Computed values

Task: estimate the r2SCAN meta-GGA result for La2MnFeO6 [#123] (pressure: 5 GPa) (remark: doubtful).
Answer: largest local spin magnetic moment μ_spin 2.945 Bohr magnetons

Task: estimate the PBE+U result for MnCo2Cr2O8 [#12].
Answer: largest local spin magnetic moment μ_spin 3.120 Bohr magnetons

Task: estimate the r2SCAN meta-GGA result for Cd3Mn2O7 [#139].
Answer: largest local spin magnetic moment μ_spin 2.750 Bohr magnetons

Task: estimate the PBEsol+U result for MnNiCl4 [Cmmm] (+2.25% shear strain between [001] and [010]).
Answer: largest local spin magnetic moment μ_spin 4.579 Bohr magnetons

Task: estimate the DFT (PBEsol) result for CoNiF4 [#14] (uniaxial strain ∥ [010]: -1.5%).
Answer: largest local spin magnetic moment μ_spin 2.603 Bohr magnetons, energy difference ΔE with respect to the unstrained lattice 0.446 meV/atom and uniaxial normal stress (compression negative) -0.623 GPa

Q: What does DFT-LDA give for FeNiO2 [#123]?
A: The largest local spin magnetic moment μ_spin is 3.739 Bohr magnetons.

Task: estimate the PBE+U result for InFe3Ga2O9 [#63].
Answer: largest local spin magnetic moment μ_spin 4.240 Bohr magnetons

Q: What does PBE+U give for Li4NbCo3O8 [#166]?
A: The largest local spin magnetic moment μ_spin is 2.806 Bohr magnetons.

Q: What does PBE+U give for RbK2Ni3F9 [P63/mmc]?
A: The largest local spin magnetic moment μ_spin is 1.830 Bohr magnetons.

Q: What does PBE+U give for Co2Ta2VO8 [#15]?
A: The largest local spin magnetic moment μ_spin is 2.700 Bohr magnetons.

Q: What does PBE+U give for Cs2CrGe3O9 [P-1]?
A: The largest local spin magnetic moment μ_spin is 2.120 Bohr magnetons.

Task: estimate the PBE+U result for Mn5Cr6VO16 [#1].
Answer: largest local spin magnetic moment μ_spin 4.570 Bohr magnetons

Task: estimate the r2SCAN meta-GGA result for SrCuNiF6 [P-31c].
Answer: largest local spin magnetic moment μ_spin 1.750 Bohr magnetons

Q: What does r2SCAN+rVV10 give for YMn2O4 [#15] (remark: not the ground state)?
A: The largest local spin magnetic moment μ_spin is 4.469 Bohr magnetons.

Q: What does HSE06 hybrid DFT give for VCuCl2F [#12] (pressure: 3 GPa)?
A: The largest local spin magnetic moment μ_spin is 2.629 Bohr magnetons.

Q: What does DFT (PBE) give for Mg3MnTe4 [#115]?
A: The largest local spin magnetic moment μ_spin is 4.169 Bohr magnetons.

Q: What does r2SCAN meta-GGA give for Mn2Ti4O9F2 [C2/m]?
A: The largest local spin magnetic moment μ_spin is 4.570 Bohr magnetons.

Task: estimate the PBE+U result for Sr2NiIn2O6 [#64].
Answer: largest local spin magnetic moment μ_spin 1.670 Bohr magnetons

Q: What does PBE+U give for Sr4IrNiO8 [#65]?
A: The largest local spin magnetic moment μ_spin is 1.790 Bohr magnetons.

Q: What does PBE0 give for VBrCl [Cm] (at 1.5 GPa) (remark: doubtful: differences from other cells or methods may come from unequal k-meshes, smearings or other settings)?
A: The largest local spin magnetic moment μ_spin is 2.439 Bohr magnetons.

Task: estimate the PBE+D3(BJ) result for MgCuZn4O6 [#156].
Answer: largest local spin magnetic moment μ_spin 0.318 Bohr magnetons

Q: What does DFT (PBE) give for EuAl2Si2 [P-3m1] (+1% uniaxial strain along [0001])?
A: The largest local spin magnetic moment μ_spin is 6.505 Bohr magnetons, the energy difference ΔE with respect to the unstrained lattice is 0.462 meV/atom and the uniaxial normal stress (compression negative) is 0.830 GPa.

Task: estimate the DFT (PBE) result for GdMnO3 [R-3c] (remark: not the ground state).
Answer: largest local spin magnetic moment μ_spin 6.804 Bohr magnetons

Q: What does r2SCAN meta-GGA give for HfTi2VO8 [#6] (uniaxial strain ∥ [100]: +1.6%)?
A: The largest local spin magnetic moment μ_spin is 0.785 Bohr magnetons, the energy difference ΔE with respect to the unstrained lattice is 1.306 meV/atom and the uniaxial normal stress (compression negative) is 2.501 GPa.

Task: estimate the DFT (PBE) result for La5Ni6Al9 [#166].
Answer: largest local spin magnetic moment μ_spin 0.000 Bohr magnetons

Task: estimate the r2SCAN meta-GGA result for CoNiTi2O6 [#146].
Answer: largest local spin magnetic moment μ_spin 2.660 Bohr magnetons

Task: estimate the DFT (PBEsol) result for LiFe6Ge4 [#166] (under biaxial strain of +0.75% in the (0001) plane).
Answer: largest local spin magnetic moment μ_spin 1.619 Bohr magnetons, energy difference ΔE with respect to the unstrained lattice 1.594 meV/atom and average in-plane normal stress (+ tensile, − compressive) 2.661 GPa

Task: estimate the DFT-LDA result for VCl2 [#12] (under biaxial strain of -1% in the (001) plane).
Answer: largest local spin magnetic moment μ_spin 2.843 Bohr magnetons

Task: estimate the DFT (PBE) result for LaFeZn [#6].
Answer: largest local spin magnetic moment μ_spin 2.160 Bohr magnetons

Q: What does PBE+U give for KCuCoF5 [#74]?
A: The largest local spin magnetic moment μ_spin is 2.750 Bohr magnetons.

Task: estimate the r2SCAN meta-GGA result for Hg3Ni3B4O12 [#146].
Answer: largest local spin magnetic moment μ_spin 1.700 Bohr magnetons

Task: estimate the revPBE result for Cs6CoZnCl10 [#121] (uniaxial strain ∥ [110]: -2.4%).
Answer: largest local spin magnetic moment μ_spin 2.432 Bohr magnetons